hybrid DFT (HSE06) gives Cu2MgGeTe4 (I-42m) a BTE-calculated a-axis lattice thermal conductivity κ_L at T = 300 K at the HSE06 level of 6.03 W m⁻¹ K⁻¹, a κ_ph,b (300 K, HSE06 BTE) of 6.03 W m⁻¹ K⁻¹, a lattice thermal conductivity along the c axis at 300 K (BTE, HSE06) of 4.92 W m⁻¹ K⁻¹, a phonon mean-free-path at a normalised accumulated thermal conductivity of 0.5 at 300 K (Peierls–Boltzmann equation, HSE06) of 109.2 nm, a mean lattice contribution to the thermal conductivity at 300 K with all elements monoisotopic (Boltzmann equation, HSE06) of 5.78 W m⁻¹ K⁻¹ and a relative contribution of four-phonon processes to the scattering of heat-carrying modes at 300 K, from the Boltzmann transport equation with HSE06 of 17.4 %.
hybrid DFT (HSE06) gives ZnBe₃Te₄ (P4̄3m) a BTE-calculated a-axis lattice thermal conductivity κ_L at T = 300 K at the HSE06 level of 25.61 W m⁻¹ K⁻¹, a κ_ph,b (300 K, HSE06 BTE) of 25.61 W m⁻¹ K⁻¹, a lattice thermal conductivity along the c axis at 300 K (BTE, HSE06) of 25.61 W m⁻¹ K⁻¹, a phonon mean-free-path at a normalised accumulated thermal conductivity of 0.5 at 300 K (Peierls–Boltzmann equation, HSE06) of 161.7 nm, a mean lattice contribution to the thermal conductivity at 300 K with all elements monoisotopic (Boltzmann equation, HSE06) of 29.06 W m⁻¹ K⁻¹ and a relative contribution of four-phonon processes to the scattering of heat-carrying modes at 300 K, from the Boltzmann transport equation with HSE06 of 8.2 %.
hybrid DFT (HSE06) predicts that K₂HgSnSe₄ (I4̄2m) has a BTE-calculated a-axis lattice thermal conductivity κ_L at T = 300 K at the HSE06 level of 0.37 W m⁻¹ K⁻¹, a κ_ph,b (300 K, HSE06 BTE) of 0.37 W m⁻¹ K⁻¹, a lattice thermal conductivity along the c axis at 300 K (BTE, HSE06) of 1.25 W m⁻¹ K⁻¹, a phonon mean-free-path at a normalised accumulated thermal conductivity of 0.5 at 300 K (Peierls–Boltzmann equation, HSE06) of 8.4 nm, a mean lattice contribution to the thermal conductivity at 300 K with all elements monoisotopic (Boltzmann equation, HSE06) of 0.67 W m⁻¹ K⁻¹ and a relative contribution of four-phonon processes to the scattering of heat-carrying modes at 300 K, from the Boltzmann transport equation with HSE06 of 18.7 %.
hybrid DFT (HSE06) gives orthorhombic perovskite YScO₃ a BTE-calculated a-axis lattice thermal conductivity κ_L at T = 300 K at the HSE06 level of 3.52 W m⁻¹ K⁻¹, a κ_ph,b (300 K, HSE06 BTE) of 3.28 W m⁻¹ K⁻¹, a lattice thermal conductivity along the c axis at 300 K (BTE, HSE06) of 3.23 W m⁻¹ K⁻¹, a phonon mean-free-path at a normalised accumulated thermal conductivity of 0.5 at 300 K (Peierls–Boltzmann equation, HSE06) of 24.6 nm, a mean lattice contribution to the thermal conductivity at 300 K with all elements monoisotopic (Boltzmann equation, HSE06) of 3.35 W m⁻¹ K⁻¹ and a relative contribution of four-phonon processes to the scattering of heat-carrying modes at 300 K, from the Boltzmann transport equation with HSE06 of 16.1 %. In the lab, YScO3 (cubic sesquioxide, Ia-3) shows a thermal conductivity of 4.1 W/(m K) (single crystal, undoped).
hybrid DFT (HSE06) predicts that Zn₂InSbO₆ (R3) has a BTE-calculated a-axis lattice thermal conductivity κ_L at T = 300 K at the HSE06 level of 5.08 W m⁻¹ K⁻¹, a κ_ph,b (300 K, HSE06 BTE) of 5.08 W m⁻¹ K⁻¹, a lattice thermal conductivity along the c axis at 300 K (BTE, HSE06) of 4.85 W m⁻¹ K⁻¹, a phonon mean-free-path at a normalised accumulated thermal conductivity of 0.5 at 300 K (Peierls–Boltzmann equation, HSE06) of 36.7 nm, a mean lattice contribution to the thermal conductivity at 300 K with all elements monoisotopic (Boltzmann equation, HSE06) of 5.04 W m⁻¹ K⁻¹ and a relative contribution of four-phonon processes to the scattering of heat-carrying modes at 300 K, from the Boltzmann transport equation with HSE06 of 12.0 %.
hybrid DFT (HSE06) predicts that GdFeO3-type TbGaO₃ has a BTE-calculated a-axis lattice thermal conductivity κ_L at T = 300 K at the HSE06 level of 6.18 W m⁻¹ K⁻¹, a κ_ph,b (300 K, HSE06 BTE) of 6.88 W m⁻¹ K⁻¹, a lattice thermal conductivity along the c axis at 300 K (BTE, HSE06) of 7.01 W m⁻¹ K⁻¹, a phonon mean-free-path at a normalised accumulated thermal conductivity of 0.5 at 300 K (Peierls–Boltzmann equation, HSE06) of 58.5 nm, a mean lattice contribution to the thermal conductivity at 300 K with all elements monoisotopic (Boltzmann equation, HSE06) of 6.72 W m⁻¹ K⁻¹ and a relative contribution of four-phonon processes to the scattering of heat-carrying modes at 300 K, from the Boltzmann transport equation with HSE06 of 6.3 %.
hybrid DFT (HSE06) predicts that BiZn2VO6 (P-1) has a BTE-calculated a-axis lattice thermal conductivity κ_L at T = 300 K at the HSE06 level of 1.71 W m⁻¹ K⁻¹, a κ_ph,b (300 K, HSE06 BTE) of 1.88 W m⁻¹ K⁻¹, a lattice thermal conductivity along the c axis at 300 K (BTE, HSE06) of 1.18 W m⁻¹ K⁻¹, a phonon mean-free-path at a normalised accumulated thermal conductivity of 0.5 at 300 K (Peierls–Boltzmann equation, HSE06) of 17.3 nm, a mean lattice contribution to the thermal conductivity at 300 K with all elements monoisotopic (Boltzmann equation, HSE06) of 1.61 W m⁻¹ K⁻¹ and a relative contribution of four-phonon processes to the scattering of heat-carrying modes at 300 K, from the Boltzmann transport equation with HSE06 of 26.8 %.
hybrid DFT (HSE06) gives Gd2S3-type Y2O3 (Pnma) a BTE-calculated a-axis lattice thermal conductivity κ_L at T = 300 K at the HSE06 level of 2.84 W m⁻¹ K⁻¹, a κ_ph,b (300 K, HSE06 BTE) of 4.28 W m⁻¹ K⁻¹, a lattice thermal conductivity along the c axis at 300 K (BTE, HSE06) of 1.62 W m⁻¹ K⁻¹, a phonon mean-free-path at a normalised accumulated thermal conductivity of 0.5 at 300 K (Peierls–Boltzmann equation, HSE06) of 4.0 nm, a mean lattice contribution to the thermal conductivity at 300 K with all elements monoisotopic (Boltzmann equation, HSE06) of 2.92 W m⁻¹ K⁻¹ and a relative contribution of four-phonon processes to the scattering of heat-carrying modes at 300 K, from the Boltzmann transport equation with HSE06 of 23.6 %. When Y2O3 (Ia-3) is measured, the thermal conductivity is 14 W/(m K) (293 K) and the thermal conductivity is 13.5 W/(m K) (approximate value).
hybrid DFT (HSE06) gives SnGeSi2 (I-42d) a BTE-calculated a-axis lattice thermal conductivity κ_L at T = 300 K at the HSE06 level of 59.10 W m⁻¹ K⁻¹, a κ_ph,b (300 K, HSE06 BTE) of 59.10 W m⁻¹ K⁻¹, a lattice thermal conductivity along the c axis at 300 K (BTE, HSE06) of 52.78 W m⁻¹ K⁻¹, a phonon mean-free-path at a normalised accumulated thermal conductivity of 0.5 at 300 K (Peierls–Boltzmann equation, HSE06) of 717.3 nm, a mean lattice contribution to the thermal conductivity at 300 K with all elements monoisotopic (Boltzmann equation, HSE06) of 73.00 W m⁻¹ K⁻¹ and a relative contribution of four-phonon processes to the scattering of heat-carrying modes at 300 K, from the Boltzmann transport equation with HSE06 of 9.6 %.
hybrid DFT (HSE06) predicts that BaLu₂O₄ (Cmcm) has a BTE-calculated a-axis lattice thermal conductivity κ_L at T = 300 K at the HSE06 level of 9.27 W m⁻¹ K⁻¹, a κ_ph,b (300 K, HSE06 BTE) of 5.96 W m⁻¹ K⁻¹, a lattice thermal conductivity along the c axis at 300 K (BTE, HSE06) of 5.62 W m⁻¹ K⁻¹, a phonon mean-free-path at a normalised accumulated thermal conductivity of 0.5 at 300 K (Peierls–Boltzmann equation, HSE06) of 24.8 nm, a mean lattice contribution to the thermal conductivity at 300 K with all elements monoisotopic (Boltzmann equation, HSE06) of 6.96 W m⁻¹ K⁻¹ and a relative contribution of four-phonon processes to the scattering of heat-carrying modes at 300 K, from the Boltzmann transport equation with HSE06 of 7.0 %.
hybrid DFT (HSE06) predicts that Ga₄GeSb₂Te (I4̄2m) has a BTE-calculated a-axis lattice thermal conductivity κ_L at T = 300 K at the HSE06 level of 13.48 W m⁻¹ K⁻¹, a κ_ph,b (300 K, HSE06 BTE) of 13.48 W m⁻¹ K⁻¹, a lattice thermal conductivity along the c axis at 300 K (BTE, HSE06) of 12.01 W m⁻¹ K⁻¹, a phonon mean-free-path at a normalised accumulated thermal conductivity of 0.5 at 300 K (Peierls–Boltzmann equation, HSE06) of 127.1 nm, a mean lattice contribution to the thermal conductivity at 300 K with all elements monoisotopic (Boltzmann equation, HSE06) of 13.28 W m⁻¹ K⁻¹ and a relative contribution of four-phonon processes to the scattering of heat-carrying modes at 300 K, from the Boltzmann transport equation with HSE06 of 10.0 %.
hybrid DFT (HSE06) predicts that ordered Mg₀.₂Zn₀.₈O (P3m1) has a BTE-calculated a-axis lattice thermal conductivity κ_L at T = 300 K at the HSE06 level of 40.88 W m⁻¹ K⁻¹, a κ_ph,b (300 K, HSE06 BTE) of 40.88 W m⁻¹ K⁻¹, a lattice thermal conductivity along the c axis at 300 K (BTE, HSE06) of 21.89 W m⁻¹ K⁻¹, a phonon mean-free-path at a normalised accumulated thermal conductivity of 0.5 at 300 K (Peierls–Boltzmann equation, HSE06) of 126.0 nm, a mean lattice contribution to the thermal conductivity at 300 K with all elements monoisotopic (Boltzmann equation, HSE06) of 37.69 W m⁻¹ K⁻¹ and a relative contribution of four-phonon processes to the scattering of heat-carrying modes at 300 K, from the Boltzmann transport equation with HSE06 of 8.1 %.
hybrid DFT (HSE06) gives Sr3Ga2N4 (Pnna) a BTE-calculated a-axis lattice thermal conductivity κ_L at T = 300 K at the HSE06 level of 2.59 W m⁻¹ K⁻¹, a κ_ph,b (300 K, HSE06 BTE) of 3.18 W m⁻¹ K⁻¹, a lattice thermal conductivity along the c axis at 300 K (BTE, HSE06) of 2.12 W m⁻¹ K⁻¹, a phonon mean-free-path at a normalised accumulated thermal conductivity of 0.5 at 300 K (Peierls–Boltzmann equation, HSE06) of 18.5 nm, a mean lattice contribution to the thermal conductivity at 300 K with all elements monoisotopic (Boltzmann equation, HSE06) of 2.66 W m⁻¹ K⁻¹ and a relative contribution of four-phonon processes to the scattering of heat-carrying modes at 300 K, from the Boltzmann transport equation with HSE06 of 6.0 %.
hybrid DFT (HSE06) predicts that Zn₄MnSe₄S (Imm2) (remark: without scattering by spins) has a BTE-calculated a-axis lattice thermal conductivity κ_L at T = 300 K at the HSE06 level of 13.76 W m⁻¹ K⁻¹, a κ_ph,b (300 K, HSE06 BTE) of 10.50 W m⁻¹ K⁻¹, a lattice thermal conductivity along the c axis at 300 K (BTE, HSE06) of 12.52 W m⁻¹ K⁻¹, a mean lattice contribution to the thermal conductivity at 300 K with all elements monoisotopic (Boltzmann equation, HSE06) of 12.65 W m⁻¹ K⁻¹ and a phonon thermal conductivity in the direction of highest conductivity at 300 K from HSE06 Boltzmann transport calculations of 13.76 W m⁻¹ K⁻¹.
hybrid DFT (HSE06) gives Ti₂VO₄ (Fdd2) (remark: without scattering by spins) a BTE-calculated a-axis lattice thermal conductivity κ_L at T = 300 K at the HSE06 level of 9.31 W m⁻¹ K⁻¹, a κ_ph,b (300 K, HSE06 BTE) of 7.83 W m⁻¹ K⁻¹, a lattice thermal conductivity along the c axis at 300 K (BTE, HSE06) of 12.59 W m⁻¹ K⁻¹, a mean lattice contribution to the thermal conductivity at 300 K with all elements monoisotopic (Boltzmann equation, HSE06) of 9.96 W m⁻¹ K⁻¹ and a phonon thermal conductivity in the direction of highest conductivity at 300 K from HSE06 Boltzmann transport calculations of 12.59 W m⁻¹ K⁻¹.
hybrid DFT (HSE06) gives ilmenite-type MgSnO3 (R-3) a BTE-calculated a-axis lattice thermal conductivity κ_L at T = 300 K at the HSE06 level of 13.22 W m⁻¹ K⁻¹, a κ_ph,b (300 K, HSE06 BTE) of 13.22 W m⁻¹ K⁻¹, a lattice thermal conductivity along the c axis at 300 K (BTE, HSE06) of 12.02 W m⁻¹ K⁻¹, a phonon mean-free-path at a normalised accumulated thermal conductivity of 0.5 at 300 K (Peierls–Boltzmann equation, HSE06) of 85.7 nm, a mean lattice contribution to the thermal conductivity at 300 K with all elements monoisotopic (Boltzmann equation, HSE06) of 13.11 W m⁻¹ K⁻¹ and a relative contribution of four-phonon processes to the scattering of heat-carrying modes at 300 K, from the Boltzmann transport equation with HSE06 of 4.0 %. In the lab, MgSnO3 (phase not stated) shows a thermal conductivity of 0.0808 W/(cm K) (321.7 K, bulk density 5.18 g/cm3, water absorption 0.26%).